crystal	symmetry	theory	result
C12H10CdCl2N2O6	P2_1/c	r²SCAN+rVV10 shifted to the HSE06 gap	n∞ 1.72; clamped-ion dielectric permittivity ε(∞) 2.97; n at 589 nm 1.76; long-wavelength refractive-index anisotropy 0.211; birefringence Δn at 589 nm 0.235; νd 28
Pt7Ca10Ge3	P6_3/mcm	DFT-r2SCAN	average QTAIM charge of Ca 1.36 e; average QTAIM charge of Pt -1.69 e; average QTAIM charge of Ge -0.51 e
AgSc2	Cmcm	DFT-r2SCAN	average Bader volume of Sc 15.5 Å^3; average Bader volume of Ag 30.4 Å^3
BiCe3Rb4S8	R-3m	r²SCAN+rVV10	average QTAIM charge of Rb 0.80 e; average QTAIM charge of Ce 1.89 e; average QTAIM charge of Bi 1.38 e; average QTAIM charge of S -1.28 e
Mn3Cu2CsTe6	C2/m	r²SCAN+rVV10	(ρλ)_max (worst transport axis) 60.5 ×10⁻¹⁶ Ω m²; current spin polarization 96 %
SnNi2Y2	Immm	DFT-r2SCAN	average QTAIM charge of Y 1.57 e; average QTAIM charge of Ni -1.06 e; average QTAIM charge of Sn -1.02 e
ZnY8Te4Se3	R-3m	r²SCAN+rVV10	Y 4d orbital occupancy per atom 2.2; occupied Y 4d band center relative to the Fermi level -2.97 eV; Zn 3d orbital occupancy per atom 9.9; occupied Zn 3d band center relative to the Fermi level -7.11 eV; Te 5s orbital occupancy per atom 1.6; occupied Te 5s band center relative to the Fermi level -12.55 eV
Ba2MgAu4Ge3	P-4m2	DFT-r2SCAN	volume-normalized absorption cross section of a small nanosphere in water (400–700 nm) 19 μm²/μm³; volume-normalized absorption cross section of a small nanosphere in water (700–1350 nm) 7.2 μm²/μm³